Computed values

Within r2SCAN+rVV10, single-layer GaInSe₂Te with the α-In₂Se₃ structure, layer sequence Se–Ga–Te–In–Se from the bottom (polar phase with the 4-coordinated metal on the bottom, coherent switching at fixed cell from the state with the 4-fold metal below and 6-fold above, s: path length over all atoms) (remark: not checked against measurements; rough, as the gap is nearly or fully closed) is found to have an electrostatic potential step at s = 2.45 Å (vacuum above minus below) of -0.12 V, an electrostatic potential step at s = 2.75 Å (vacuum above minus below) of 0.03 V, an electrostatic potential step at s = 3.14 Å (vacuum above minus below) of 0.28 V, an electrostatic potential step at s = 3.49 Å (vacuum above minus below) of 0.58 V, an electrostatic potential step at s = 3.87 Å (vacuum above minus below) of 0.88 V and an electrostatic potential step at s = 4.23 Å (vacuum above minus below) of 0.99 V.